Computed values

r2SCAN+U predicts that a (001)-oriented surface of PdNi15Si8O32 [C2/m] has a surface energy of 1.74 J/m².
r2SCAN meta-GGA gives WIr6Sc17O36 [P1] (remark: the magnetic order is undecided) a maximum on-site magnetic moment of 1.24 Bohr magnetons, a saturation magnetic polarisation Js of 0.05 T and an energy gain of the FM state over the most stable alternative spin configuration of -1 meV per magnetic atom.
DFT-LDA predicts that the (221) surface of ScB4 [P4/mbm] has a workfunction of 4.48 eV.
r2SCAN meta-GGA predicts that Ni7Sr3N4 [Immm] has an incompressibility of 108 GPa.